Calculations on free-standing 2H-WSe$_2$ monolayer with an adsorbed Zn atom with dielectric-dependent range-separated hybrid r2SCAN (remark: a charge is only barely stable) yield a most stable charge with Fermi level in mid gap of 0.00 e, a highest stable charge of 1 e and a lowest stable charge of 0.00 e.
Calculations on substitutional CF on the S site in a freestanding 2H-WS$_2$ monolayer with rev-vdW-DF2 yield a most stable charge with Fermi level in mid gap of -1 e.
With rev-vdW-DF2, we obtain for MoS$_2$ (2H, freestanding monolayer, 2% biaxial tension) with W in place of one Mo atom a most stable charge with Fermi level in mid gap of 0.00 e.
With dielectric-dependent range-separated hybrid r2SCAN, we obtain for Co substituting for Mo adjacent to V_Te in free-standing monolayer 2H-MoTe$_2$ a most stable charge with Fermi level in mid gap of 0.00 e, a highest stable charge of 1 e and a lowest stable charge of -2 e.